{"compound": "monoclinic HfO2", "space_group": "P21/c", "system": "As atom occupying a Hf lattice site, μ_tot(q = -3) = 0 μB, μ_tot(q = -4) = 1 μB", "method": "r2SCAN meta-GGA", "remark": "one charge is never the lowest (negative U); the same atoms are lower as another defect; a lower electronic state was found; it has rearranged away from the named sites; one charge would lose its carrier to a band; such energies were too low in their lab check", "vertical photoionization energy (electron release from charge -4) [eV]": 2.56}
{"compound": "amorphous multicomponent oxide with In, Ga and Zn cations in a mole ratio of 2:3:1", "system": "Zn atom (neighbours O at 1.94, 1.94 and 1.98 Å; H at 1.62 Å; nearest metal Zn at 2.88 Å; 1.62 Å from the defect) at interstitial H (charge -1; as H on metal; nearest metals Zn at 1.6 Å, Ga at 1.9 Å, Zn at 2.3 Å, Ga at 2.8 Å and Ga at 3.0 Å)", "method": "r2SCAN meta-GGA", "remark": "not checked against measurements; a learned potential made the glass; usually not the lowest form at this charge; without the cell's charged background, about 0.2 eV higher per unit of positive charge; with the core hole its sign may differ", "initial-state Zn 1s binding-energy shift (relative to its element's mean in the defect-free film) [eV]": 0.32, "initial-state Zn 1s binding-energy shift (relative to the same atom without the defect) [eV]": 0.04}
{"compound": "4H-SiC", "space_group": "P63mc", "system": "interstitial Mn, 4H polytype, charge +1, no free-carrier scattering, 1e20 defects/cm³", "method": "HSE06 (partly with r2SCAN force constants) + T-matrix and Boltzmann transport", "remark": "the same calculation in r2SCAN missed its lab check on dopants that give free carriers; the defect's scattering is probably a little low", "mean phonon-defect scattering rate (2 THz) [ns⁻¹]": 0.33, "mean phonon-defect scattering rate (3 THz) [ns⁻¹]": 1.8, "mean phonon-defect scattering rate (4 THz) [ns⁻¹]": 6.3, "mean phonon-defect scattering rate (6 THz) [ns⁻¹]": 40, "mean phonon-defect scattering rate (8 THz) [ns⁻¹]": 110, "mean phonon-defect scattering rate (12 THz) [ns⁻¹]": 110}
{"compound": "InGaZnO4 quenched into the amorphous state at 270 K ps⁻¹", "system": "In atom (neighbours O at 2.14, 2.14, 2.15, 2.18 and 2.24 Å; nearest metal Zn at 3.08 Å; 2.29 Å from the defect) at an O vacancy (charge +1; the missing O was bonded to 2 In, 1 Ga and 1 Zn; nearest metals Ga at 1.9 Å, Zn at 2.0 Å, In at 2.2 Å, In at 2.3 Å and In at 3.7 Å)", "method": "r2SCAN meta-GGA", "remark": "a learned potential made the glass; it may ionize in a larger cell; this form is never the stable one in HSE06", "net s spin on the atom (in its PAW sphere) [electrons]": 0.025, "net p spin on the atom (in its PAW sphere) [electrons]": 0.007, "net d spin on the atom (in its PAW sphere) [electrons]": 0.003}
{"compound": "Ga2O3 in the amorphous phase", "system": "Ga atom (bonded to 5 O; 3.81 Å from the defect) at an O vacancy holding one H (charge -1; as H on metal; the missing O was bonded to 3 Ga; nearest metals Ga at 1.7 Å, Ga at 1.9 Å, Ga at 2.3 Å, Ga at 3.4 Å and Ga at 3.6 Å)", "method": "r2SCAN meta-GGA", "remark": "not checked against measurements; a learned potential made the glass; metals trap two of the electrons, and in HSE06 such forms are almost never as stable as charge +1; without the cell's charged background, about 0.2 eV higher per unit of positive charge; with the core hole its sign may differ", "initial-state Ga 1s binding-energy shift (relative to its element's mean in the defect-free film) [eV]": 0.15, "initial-state Ga 1s binding-energy shift (relative to the same atom without the defect) [eV]": 0.07}
{"compound": "hydrogen interstitial defect in amorphous In-Ga-Zn oxide of metal composition In:Ga:Zn = 1:4:1", "system": "site mean", "method": "HISS", "remark": "a learned potential made the glass; not checked against measurements; some of its traps are shallow in r2SCAN, and may ionise in a larger cell", "energy as a hydroxyl beside two trapped electrons less that as a hydride (charge -1) [eV]": -0.23}
{"compound": "O on S's site in free-standing monolayer 1T-PtS2", "method": "rev-vdW-DF2", "most stable charge with Fermi level in mid gap [e]": 0.00}
{"compound": "bare Ru(0001) slab", "system": "reaction Hf(NMe2)4 → C8H23HfN4* + H* (by C-H scission; Hf(NMe2)4 = tetrakis(dimethylamido)hafnium) at a full inhibitor layer of 1,3-dimethylimidazol-2-ylidene (bound by IMe → C5H7N2* + ½ H2; 3.8 per nm²), less one molecule per cell,, slab cell with a surface area of 1.57 nm²", "method": "r2SCAN+rVV10", "remark": "not checked against measurements", "transition-state energy (relative to the separated reactants) [eV]": 0.22, "activation barrier (from the adsorbed state) [eV]": 1.30, "shift of the transition-state energy by the inhibitor (inhibited less uninhibited surface, each at its best site) [eV]": 3.79, "reaction energy (from the separated reactants to the adsorbed products) [eV]": -0.83}
{"compound": "HfSi2", "space_group": "Cmcm", "system": "cleavage on the (010) plane, C49 structure, axes c < a < b, with a stepped cut in a cell of 3.64 × 7.31 Å", "method": "PBEsol on rescaled r2SCAN geometries", "remark": "not checked against measurements", "relaxed work of separation (both faces together, for the lowest structure found in r2SCAN) [J/m²]": 3.75}
{"compound": "originally adsorbate-free bixbyite In2O3(111) following oxygen-to-bromine exchange (5.1 O removed per nm², 2 Br added per O removed)", "system": "A = 1.78 nm² per surface cell", "method": "r2SCAN+rVV10", "remark": "a rebuilt layer, which a real surface needn't reach; from a provisional projection", "mean ICOHP of the intact back bonds to O before the modification (surface In bonded to 1 Br of the added atoms) [eV]": -3.58, "mean ICOHP of the intact back bonds to O after the modification (surface In bonded to 1 Br of the added atoms) [eV]": -3.60}
{"compound": "monoclinic ZrO2", "space_group": "P21/c", "system": "Sn on Zr's site, charge 0, atom: O with 1 Sn at 2.10 Å and 3 Zr at 2.20 to 2.33 Å, 2.1 Å from the defect", "method": "r2SCAN meta-GGA", "Bader charge of O (ground state) [e]": -1.33, "change in the Bader charge of O (from the perfect crystal) [e]": 0.03}
{"compound": "reaction SiN* → N* + Si* on Si-terminated NbSi2(10-12)", "method": "RPBE//rev-vdW-DF2", "activation barrier from the adsorbed reactant [eV]": 1.03}
{"compound": "ScAl7N8", "space_group": "Cm", "system": "La atom occupying an Al lattice site, chemically ordered alloy, 2a site, 4 N neighbors, mean bond length 1.91 Å", "method": "r2SCAN meta-GGA", "unpaired electrons (charge +1)": 1, "unpaired electrons (charge 0)": 0.0, "unpaired electrons (charge -1)": 1, "local moment on the La atom (charge -1, in its PAW sphere) [μB]": 0.15}
{"compound": "oxygen interstitial defect in amorphous In-Ga-Zn oxide of metal composition In:Ga:Zn = 3:1:1", "system": "at a site where it rests at charge 0 as a peroxide ion, with O bonded to In at 2.16 Å, In at 2.19 Å, and O bonded to In at 2.16 Å, In at 2.19 Å, Zn at 2.48 Å", "method": "r2SCAN meta-GGA", "remark": "a learned potential made the glass; not checked against measurements, and a related check on crystals missed; a single hole may be bound too weakly; one site in one model", "transition level below conduction band (0/-1) [eV]": 0.62, "transition level below conduction band (-1/-2) [eV]": 0.55, "transition level above valence band (0/-1) [eV]": 0.44, "transition level above valence band (-1/-2) [eV]": 0.51}
{"compound": "the aqueous cleavage of the Si-N bond of SiF3-NHSiH3 (a cluster model of silicon nitride) by HF with H3O⁺", "system": "3 further explicit waters, etchant at 1 mol/L, its parts already together, associative path", "method": "LC-ωPBE-D3(BJ)/SMD//B3LYP-D4", "remark": "this method missed its lab check; the vibrations don't confirm a saddle", "Gibbs energy of the first transition state relative to the separated reactants (Si-F forms and H transfer, 25 °C) [kJ/mol]": 39.3}
{"compound": "adsorbed CH3 on bare Cu(111)", "system": "adsorbed without dissociation, 1.14/nm²", "method": "vdW-DF2", "shortest bond from adsorbate C to surface Cu [Å]": 2.04}
{"compound": "an isolated pair of neutral N and Zn atoms", "system": "lowest electronic state found, relative to the separate atoms", "method": "scalar-relativistic PBE0", "remark": "not checked against measurements", "interaction energy (1.5 Å apart) [eV]": 1.756, "interaction energy (1.6 Å apart) [eV]": 0.895, "interaction energy (1.8 Å apart) [eV]": -0.143, "interaction energy (2 Å apart) [eV]": -0.358}
{"compound": "OH-terminated amorphous TiO2 (4.1 OH nm⁻²)", "system": "MoO2Cl2 adsorbed on a full inhibitor layer of ethanol (bound by EtOH + OH* → C2H5O* + H2O; 4.1 per nm²), less one molecule per cell,, slab cell with a surface area of 1.46 nm²", "method": "optB88-vdW//r2SCAN+rVV10", "remark": "not checked against measurements; one patch of a glass that a learned potential made", "molecular adsorption energy (negative if bound) [eV]": -1.41}
{"compound": "GeAsSe", "space_group": "Pnna", "system": "O atom occupying a Se lattice site", "method": "DD-RSH-CAM", "remark": "this charge state isn't settled", "distance from the O atom to its nearest neighbour, Ge (charge 0) [Å]": 1.78, "displacement of the O atom from the lattice site (charge 0) [Å]": 0.75, "distance from the O atom to its nearest neighbour, Ge (charge -2) [Å]": 1.78, "displacement of the O atom from the lattice site (charge -2) [Å]": 0.85}
{"compound": "intermediate in the aqueous cleavage of the Si-O bond of Si(C(CH3)3)(OH)2-OSiH3 (a cluster model of a low-k film or a silane's monolayer) by OH⁻", "system": "3 further explicit waters, etchant at 1 mol/L, associative path; at this point: adduct", "method": "B3LYP-D4/C-PCM", "Si-O distance (bond to the leaving group) [Å]": 1.782}
{"compound": "SiO2(101) surface (α-cristobalite) bearing 4.9 OH/nm² as single silanols", "system": "reaction O-HfCl3* + MeOH → O-HfCl2(OMe)* + HCl (co-reactant's ligand exchange; following O-H* + HfCl4 → O-HfCl3* + HCl; the grafted Hf is bonded to one O and one OH of the surface), lateral cell area of 1.63 nm²", "method": "r2SCAN+rVV10", "length of the new Hf-O bond in the product [Å]": 1.95}
{"compound": "V_O+NH near the interface of amorphous HfO2 on amorphous In2O3", "system": "2.0 Å into the a-HfO2 from interface 1", "method": "r2SCAN meta-GGA", "remark": "one site in one model; a lower structure may be missing; not checked against measurements", "binding energy (positive if bound) relative to a free NH radical (Fermi level at the CBM of amorphous In2O3) [eV]": 2.63}
{"compound": "bare GaN(10-10) surface", "system": "surface Ga atom (bonded to 4 N; 0.8 Å below the surface's top heavy atom; one of 6 alike)", "method": "r2SCAN ΔSCF on r2SCAN+rVV10 geometries", "remark": "its lab check passed, but had no case like this", "core-level Ga 2p3/2 binding-energy shift (relative to the substrate's own line) [eV]": -0.35, "initial-state part of the Ga 2p3/2 shift (relative to the substrate's own line) [eV]": -0.47, "final-state (screening) part of the Ga 2p3/2 shift (relative to the substrate's own line) [eV]": 0.12}
{"compound": "CH3 adsorbed on Al-terminated RuAl(100) precovered with 16.7 O per nm²", "system": "1.07 nm² cell", "method": "rev-vdW-DF2", "remark": "the surface itself rearranges; the layer rearranges into a lower form than its reference; an adsorbed state may be short-lived; the layer has a lower arrangement that the search missed", "net Bader charge on the adsorbate [e]": -0.74, "work function change on adsorption [eV]": 0.00, "highest harmonic wavenumber of the adsorbate [cm-1]": 3015}